Simulation summary

Bi3AlO6 [Cmc2_1], conduction-band electrons; HSE06 with spin–orbit coupling; 600 K Seebeck coefficient when doped to 1e+18 carriers per cubic centimeter -680 uV/K; 600 K Seebeck coefficient when doped to 1e+19 carriers per cubic centimeter -482 uV/K; 600 K Seebeck coefficient when doped to 1e+20 carriers per cubic centimeter -285 uV/K; 600 K Seebeck coefficient when doped to 1e+21 carriers per cubic centimeter -98 uV/K
BiAsO4 [I4_1/a], conduction-band electrons; r2SCAN with spin–orbit coupling; 600 K Seebeck coefficient when doped to 1e+18 carriers per cubic centimeter -664 uV/K; 600 K Seebeck coefficient when doped to 1e+19 carriers per cubic centimeter -466 uV/K; 600 K Seebeck coefficient when doped to 1e+20 carriers per cubic centimeter -272 uV/K; 600 K Seebeck coefficient when doped to 1e+21 carriers per cubic centimeter -105 uV/K
BaAg2SiTe3S [Cm], holes; HSE06 with spin–orbit coupling; 600 K Seebeck coefficient when doped to 1e+18 carriers per cubic centimeter 476 uV/K; 600 K Seebeck coefficient when doped to 1e+19 carriers per cubic centimeter 281 uV/K; 600 K Seebeck coefficient when doped to 1e+20 carriers per cubic centimeter 117 uV/K; 600 K Seebeck coefficient when doped to 1e+21 carriers per cubic centimeter 65 uV/K
La2Si2O7 [P21/c], holes; r2SCAN with spin–orbit coupling; 600 K Seebeck coefficient when doped to 1e+18 carriers per cubic centimeter 783 uV/K; 600 K Seebeck coefficient when doped to 1e+19 carriers per cubic centimeter 584 uV/K; 600 K Seebeck coefficient when doped to 1e+20 carriers per cubic centimeter 388 uV/K; 600 K Seebeck coefficient when doped to 1e+21 carriers per cubic centimeter 206 uV/K
Ce(SO4)2·4H2O [Fddd], conduction-band electrons; HSE06 with spin–orbit coupling (remark: The electrons are so heavy that they may hop rather than move in bands, which the calculation assumes); 600 K Seebeck coefficient when doped to 1e+18 carriers per cubic centimeter -896 uV/K; 600 K Seebeck coefficient when doped to 1e+19 carriers per cubic centimeter -698 uV/K; 600 K Seebeck coefficient when doped to 1e+20 carriers per cubic centimeter -499 uV/K; 600 K Seebeck coefficient when doped to 1e+21 carriers per cubic centimeter -298 uV/K
Ca2Ge7O16 [P-4b2], electrons; HSE06 with spin–orbit coupling; 600 K Seebeck coefficient when doped to 1e+18 carriers per cubic centimeter -460 uV/K; 600 K Seebeck coefficient when doped to 1e+19 carriers per cubic centimeter -266 uV/K; 600 K Seebeck coefficient when doped to 1e+20 carriers per cubic centimeter -104 uV/K
GeB4O7 [Pmn21], holes; HSE06 with spin–orbit coupling; 600 K Seebeck coefficient when doped to 1e+18 carriers per cubic centimeter 705 uV/K; 600 K Seebeck coefficient when doped to 1e+19 carriers per cubic centimeter 508 uV/K; 600 K Seebeck coefficient when doped to 1e+20 carriers per cubic centimeter 315 uV/K; 600 K Seebeck coefficient when doped to 1e+21 carriers per cubic centimeter 156 uV/K
Rb2LiDyBr6 [Fm-3m], hole carriers; HSE06 hybrid DFT; 600 K Seebeck coefficient when doped to 1e+18 carriers per cubic centimeter 764 uV/K; 600 K Seebeck coefficient when doped to 1e+19 carriers per cubic centimeter 566 uV/K; 600 K Seebeck coefficient when doped to 1e+20 carriers per cubic centimeter 368 uV/K; 600 K Seebeck coefficient when doped to 1e+21 carriers per cubic centimeter 171 uV/K
Ba2YAuO6 [Fm-3m], conduction-band electrons; HSE06 with spin–orbit coupling; 600 K Seebeck coefficient when doped to 1e+18 carriers per cubic centimeter -726 uV/K; 600 K Seebeck coefficient when doped to 1e+19 carriers per cubic centimeter -528 uV/K; 600 K Seebeck coefficient when doped to 1e+20 carriers per cubic centimeter -331 uV/K; 600 K Seebeck coefficient when doped to 1e+21 carriers per cubic centimeter -146 uV/K
Ca4Mg4Fe3H22 [P-43m], holes; r2SCAN with spin–orbit coupling (remark: The holes are so heavy that they may hop rather than move in bands, which the calculation assumes); 600 K Seebeck coefficient when doped to 1e+18 carriers per cubic centimeter 909 uV/K; 600 K Seebeck coefficient when doped to 1e+19 carriers per cubic centimeter 711 uV/K; 600 K Seebeck coefficient when doped to 1e+20 carriers per cubic centimeter 513 uV/K; 600 K Seebeck coefficient when doped to 1e+21 carriers per cubic centimeter 317 uV/K
NaYMgWO6 [P2_1], conduction-band electrons; r2SCAN with spin–orbit coupling (remark: The electrons are so heavy that they may hop rather than move in bands, which the calculation assumes); 600 K Seebeck coefficient when doped to 1e+18 carriers per cubic centimeter -797 uV/K; 600 K Seebeck coefficient when doped to 1e+19 carriers per cubic centimeter -598 uV/K; 600 K Seebeck coefficient when doped to 1e+20 carriers per cubic centimeter -401 uV/K; 600 K Seebeck coefficient when doped to 1e+21 carriers per cubic centimeter -208 uV/K
CuAlSeS [Cc], hole carriers; r2SCAN with spin–orbit coupling; 600 K Seebeck coefficient when doped to 1e+18 carriers per cubic centimeter 654 uV/K; 600 K Seebeck coefficient when doped to 1e+19 carriers per cubic centimeter 457 uV/K; 600 K Seebeck coefficient when doped to 1e+20 carriers per cubic centimeter 272 uV/K; 600 K Seebeck coefficient when doped to 1e+21 carriers per cubic centimeter 142 uV/K
C4H14CdCl4N2 [P2_1/c], hole carriers; HSE06 with spin–orbit coupling; 600 K Seebeck coefficient when doped to 1e+18 carriers per cubic centimeter 759 uV/K; 600 K Seebeck coefficient when doped to 1e+19 carriers per cubic centimeter 560 uV/K; 600 K Seebeck coefficient when doped to 1e+20 carriers per cubic centimeter 362 uV/K; 600 K Seebeck coefficient when doped to 1e+21 carriers per cubic centimeter 158 uV/K
RbSb4F13 [I4/m], hole carriers; r2SCAN with spin–orbit coupling (remark: The holes are so heavy that they may hop rather than move in bands, which the calculation assumes); 600 K Seebeck coefficient when doped to 1e+18 carriers per cubic centimeter 813 uV/K; 600 K Seebeck coefficient when doped to 1e+19 carriers per cubic centimeter 615 uV/K; 600 K Seebeck coefficient when doped to 1e+20 carriers per cubic centimeter 417 uV/K; 600 K Seebeck coefficient when doped to 1e+21 carriers per cubic centimeter 220 uV/K
K2ZnTe2 [Ibam], conduction-band electrons; HSE06 with spin–orbit coupling; 600 K Seebeck coefficient when doped to 1e+18 carriers per cubic centimeter -595 uV/K; 600 K Seebeck coefficient when doped to 1e+19 carriers per cubic centimeter -397 uV/K; 600 K Seebeck coefficient when doped to 1e+20 carriers per cubic centimeter -208 uV/K; 600 K Seebeck coefficient when doped to 1e+21 carriers per cubic centimeter -87 uV/K
calcium ferrite-type CaAl2O4 [Pnma], holes; r2SCAN with spin–orbit coupling; 600 K Seebeck coefficient when doped to 1e+18 carriers per cubic centimeter 730 uV/K; 600 K Seebeck coefficient when doped to 1e+19 carriers per cubic centimeter 532 uV/K; 600 K Seebeck coefficient when doped to 1e+20 carriers per cubic centimeter 336 uV/K; 600 K Seebeck coefficient when doped to 1e+21 carriers per cubic centimeter 158 uV/K
NbCoSn half-Heusler, conduction-band electrons; HSE06 with spin–orbit coupling; 600 K Seebeck coefficient when doped to 1e+18 carriers per cubic centimeter -679 uV/K; 600 K Seebeck coefficient when doped to 1e+19 carriers per cubic centimeter -481 uV/K; 600 K Seebeck coefficient when doped to 1e+20 carriers per cubic centimeter -287 uV/K; 600 K Seebeck coefficient when doped to 1e+21 carriers per cubic centimeter -120 uV/K
KNa2AuO2 [Pnnm], electrons; r2SCAN with spin–orbit coupling; 600 K Seebeck coefficient when doped to 1e+18 carriers per cubic centimeter -721 uV/K; 600 K Seebeck coefficient when doped to 1e+19 carriers per cubic centimeter -523 uV/K; 600 K Seebeck coefficient when doped to 1e+20 carriers per cubic centimeter -326 uV/K; 600 K Seebeck coefficient when doped to 1e+21 carriers per cubic centimeter -144 uV/K
BaZnSn2F8 [P-1], hole carriers; r2SCAN with spin–orbit coupling; 600 K Seebeck coefficient when doped to 1e+18 carriers per cubic centimeter 724 uV/K; 600 K Seebeck coefficient when doped to 1e+19 carriers per cubic centimeter 526 uV/K; 600 K Seebeck coefficient when doped to 1e+20 carriers per cubic centimeter 328 uV/K; 600 K Seebeck coefficient when doped to 1e+21 carriers per cubic centimeter 134 uV/K
Hf2RuPdSb2 [I-42d], hole carriers; HSE06 with spin–orbit coupling; 600 K Seebeck coefficient when doped to 1e+18 carriers per cubic centimeter 642 uV/K; 600 K Seebeck coefficient when doped to 1e+19 carriers per cubic centimeter 444 uV/K; 600 K Seebeck coefficient when doped to 1e+20 carriers per cubic centimeter 252 uV/K; 600 K Seebeck coefficient when doped to 1e+21 carriers per cubic centimeter 103 uV/K
CsYMo2O8 [P2/c], hole carriers; HSE06 with spin–orbit coupling; 600 K Seebeck coefficient when doped to 1e+18 carriers per cubic centimeter 797 uV/K; 600 K Seebeck coefficient when doped to 1e+19 carriers per cubic centimeter 599 uV/K; 600 K Seebeck coefficient when doped to 1e+20 carriers per cubic centimeter 400 uV/K; 600 K Seebeck coefficient when doped to 1e+21 carriers per cubic centimeter 200 uV/K
Sr3Y(BO3)3 [R-3], hole carriers; r2SCAN with spin–orbit coupling (remark: The holes are so heavy that they may hop rather than move in bands, which the calculation assumes); 600 K Seebeck coefficient when doped to 1e+18 carriers per cubic centimeter 817 uV/K; 600 K Seebeck coefficient when doped to 1e+19 carriers per cubic centimeter 619 uV/K; 600 K Seebeck coefficient when doped to 1e+20 carriers per cubic centimeter 420 uV/K; 600 K Seebeck coefficient when doped to 1e+21 carriers per cubic centimeter 219 uV/K
defect chalcopyrite ZnGa2S4 [I-4], conduction-band electrons; r2SCAN with spin–orbit coupling; 600 K Seebeck coefficient when doped to 1e+18 carriers per cubic centimeter -409 uV/K; 600 K Seebeck coefficient when doped to 1e+19 carriers per cubic centimeter -219 uV/K; 600 K Seebeck coefficient when doped to 1e+20 carriers per cubic centimeter -82 uV/K
Ba2Bi2O2S3 [C2/m], holes; HSE06 with spin–orbit coupling; 600 K Seebeck coefficient when doped to 1e+18 carriers per cubic centimeter 607 uV/K; 600 K Seebeck coefficient when doped to 1e+19 carriers per cubic centimeter 410 uV/K; 600 K Seebeck coefficient when doped to 1e+20 carriers per cubic centimeter 228 uV/K; 600 K Seebeck coefficient when doped to 1e+21 carriers per cubic centimeter 86 uV/K
KSmTe2 [R-3m], hole carriers; r2SCAN with spin–orbit coupling; 600 K Seebeck coefficient when doped to 1e+18 carriers per cubic centimeter 500 uV/K; 600 K Seebeck coefficient when doped to 1e+19 carriers per cubic centimeter 306 uV/K; 600 K Seebeck coefficient when doped to 1e+20 carriers per cubic centimeter 140 uV/K; 600 K Seebeck coefficient when doped to 1e+21 carriers per cubic centimeter 51 uV/K
defect chalcopyrite HgGa2Se4 [I-4], conduction-band electrons; r2SCAN with spin–orbit coupling; 600 K Seebeck coefficient when doped to 1e+18 carriers per cubic centimeter -343 uV/K; 600 K Seebeck coefficient when doped to 1e+19 carriers per cubic centimeter -162 uV/K; 600 K Seebeck coefficient when doped to 1e+20 carriers per cubic centimeter -58 uV/K
Li2TaNbO6 [R3], conduction-band electrons; HSE06 with spin–orbit coupling; 600 K Seebeck coefficient when doped to 1e+18 carriers per cubic centimeter -801 uV/K; 600 K Seebeck coefficient when doped to 1e+19 carriers per cubic centimeter -603 uV/K; 600 K Seebeck coefficient when doped to 1e+20 carriers per cubic centimeter -405 uV/K; 600 K Seebeck coefficient when doped to 1e+21 carriers per cubic centimeter -213 uV/K
Bi(HSeO3)(SeO3) [Cmc2_1], hole carriers; r2SCAN with spin–orbit coupling; 600 K Seebeck coefficient when doped to 1e+18 carriers per cubic centimeter 735 uV/K; 600 K Seebeck coefficient when doped to 1e+19 carriers per cubic centimeter 536 uV/K; 600 K Seebeck coefficient when doped to 1e+20 carriers per cubic centimeter 339 uV/K; 600 K Seebeck coefficient when doped to 1e+21 carriers per cubic centimeter 152 uV/K
DyTiO3Cl [C2/m], hole carriers; HSE06 hybrid DFT; 600 K Seebeck coefficient when doped to 1e+18 carriers per cubic centimeter 772 uV/K; 600 K Seebeck coefficient when doped to 1e+19 carriers per cubic centimeter 574 uV/K; 600 K Seebeck coefficient when doped to 1e+20 carriers per cubic centimeter 375 uV/K; 600 K Seebeck coefficient when doped to 1e+21 carriers per cubic centimeter 179 uV/K
Au3AsS3 [R3c], electrons; r2SCAN with spin–orbit coupling; 600 K Seebeck coefficient when doped to 1e+18 carriers per cubic centimeter -617 uV/K; 600 K Seebeck coefficient when doped to 1e+19 carriers per cubic centimeter -421 uV/K; 600 K Seebeck coefficient when doped to 1e+20 carriers per cubic centimeter -237 uV/K; 600 K Seebeck coefficient when doped to 1e+21 carriers per cubic centimeter -74 uV/K
Ba2PbUO6 [Fm-3m], hole carriers; r2SCAN with spin–orbit coupling (remark: The undoped crystal's own electrons and holes change the coefficient by 10 μV/K or more up to 10¹⁸ per cm³ at 900 K, and the second set's often at heavier doping and lower temperature too. Those values hang on the gap, and on giving electrons and holes the same relaxation time. r2SCAN usually makes a gap too narrow. HSE06 gives these bands a gap of 2.46 eV); 600 K Seebeck coefficient when doped to 1e+18 carriers per cubic centimeter 787 uV/K; 600 K Seebeck coefficient when doped to 1e+19 carriers per cubic centimeter 589 uV/K; 600 K Seebeck coefficient when doped to 1e+20 carriers per cubic centimeter 391 uV/K; 600 K Seebeck coefficient when doped to 1e+21 carriers per cubic centimeter 195 uV/K
LiBeBO3 [P-1], hole carriers; HSE06 with spin–orbit coupling (remark: The holes are so heavy that they may hop rather than move in bands, which the calculation assumes); 600 K Seebeck coefficient when doped to 1e+18 carriers per cubic centimeter 845 uV/K; 600 K Seebeck coefficient when doped to 1e+19 carriers per cubic centimeter 647 uV/K; 600 K Seebeck coefficient when doped to 1e+20 carriers per cubic centimeter 449 uV/K; 600 K Seebeck coefficient when doped to 1e+21 carriers per cubic centimeter 250 uV/K